Computed values

Q: What does transition-state theory on HSE06-D3(BJ)//r2SCAN+rVV10 give for the reaction GeH3(g) + H* → GeH4(g) (abstraction by a radical) at a surface Ge atom on H-terminated Ge(111) (cell cross-section 1.25 nm² parallel to the surface) (remark: r2SCAN+rVV10 missed its lab check on barriers)?
A: The log10 of the rate of crossing the barrier in s⁻¹ (from the gas at 1 Torr, per free site, 300 °C) is 4.0, the log10 of the rate of crossing the barrier in s⁻¹ (from the gas at 1 Torr, per free site, 400 °C) is 4.1, the log10 of the rate of crossing the barrier in s⁻¹ (from the gas at 1 Torr, per free site, 500 °C) is 4.1, the log10 of the rate constant of crossing the barrier in s⁻¹ (from the adsorbed state, 300 °C) is 11.7, the log10 of the rate constant of crossing the barrier in s⁻¹ (from the adsorbed state, 400 °C) is 11.9 and the log10 of the rate constant of crossing the barrier in s⁻¹ (from the adsorbed state, 500 °C) is 12.1.

Q: What does r2SCAN on r2SCAN+rVV10 geometries give for an N atom (bonded to 2 H and C, and to Zn of the surface; donating an H bond to O) of intact adsorbed aniline on clean amorphous InGaZnO4 (adsorbed at a surface density of 0.86 × 10¹⁴ per cm²) (remark: one small patch, and a learned potential made the glass)?
A: The Bader charge of N (ground state) is -1.30 e, the Bader charge of N (with the core hole, counting its charge) is -1.27 e and the adsorbate's gain of Bader electrons with the core hole (which overstates the charge transfer) is 0.21.

Task: estimate the PBE0-D3(BJ)//ωB97X-D3(BJ) result for the reaction ReF2(g) + e⁻ → ReF⁻(g) + F(g) (remark: not checked against measurements).
Answer: thermochemical threshold energy at 0 K 4.26 eV

Q: What does rev-vdW-DF2 give for Mo-doped stepped Ru(10-15) (one substitutional dopant in the top plane) (remark: this method missed its lab check on pure metals)?
A: The substitution energy (Mo taken from solid Mo, Ru returned to solid Ru) is -0.24 eV and the segregation energy (from the like site 3.9 Å deep, negative if this site is favored) is 0.12 eV.

Q: What does r2SCAN give for an O atom (bonded to 1 In, 2 Ga and 1 Zn; to 1 In, 1 Ga and 1 Zn without the defect; 3.21 Å from the defect) at an O vacancy holding one H (charge -1; as H on metal; the missing O was bonded to 1 In and 3 Zn; nearest metals Ga at 1.5 Å, In at 1.8 Å, Zn at 2.5 Å, Zn at 2.6 Å and Zn at 3.3 Å) in amorphous oxide with a metal composition of In:Ga:Zn = 1:1:4 (remark: not checked against measurements; a learned potential made the glass; metals trap two of the electrons, and in HSE06 such forms are almost never as stable as charge +1; without the cell's charged background, about 0.2 eV higher per unit of positive charge; with the core hole its sign may differ)?
A: The initial-state O 1s binding-energy shift (relative to its element's mean in the defect-free film) is 0.09 eV and the initial-state O 1s binding-energy shift (relative to the same atom without the defect) is 0.00 eV.

Q: What does r2SCAN give for an O atom (bonded to 3 In and 1 Zn; 2.51 Å from the defect) at interstitial H (charge -1; as H on metal; nearest metals Zn at 1.7 Å, In at 1.8 Å, Zn at 2.7 Å, Zn at 2.8 Å and Zn at 2.8 Å) in amorphous indium zinc oxide with an atomic In:Zn ratio of 1:1 (remark: not checked against measurements; a learned potential made the glass; usually not the lowest form at this charge; without the cell's charged background, about 0.2 eV higher per unit of positive charge; with the core hole its sign may differ)?
A: The initial-state O 1s binding-energy shift (relative to its element's mean in the defect-free film) is 0.38 eV and the initial-state O 1s binding-energy shift (relative to the same atom without the defect) is -0.44 eV.

Task: estimate the r2SCAN+rVV10 result for Au adsorbed on free-standing single-layer 2H-WS2 (remark: not checked against measurements).
Answer: formation energy when neutral (from fcc Au) 2.85 eV

Task: estimate the PBE0-D3(BJ)//ωB97X-D3(BJ) result for the gas-phase ion-pair formation e⁻ + TiCl4(SMe2) → TiCl3(SMe2)⁺ + Cl⁻ + e⁻ (remark: not checked against measurements).
Answer: thermochemical threshold energy at 0 K 6.89 eV